Experimentally, TaSe2 (2H, P63/mmc) has a band gap of 0 eV (a metal, no gap). We ran AM05+SOC on 1T-tantalum diselenide and found that its theoretical electronic band gap is 0.00 eV.

When AlWTi₂ (space group #123) is calculated with PET-OMat-S (machine-learned potential) (remark: without LO-TO splitting), the highest optical phonon frequency at Γ is 300 cm^-1.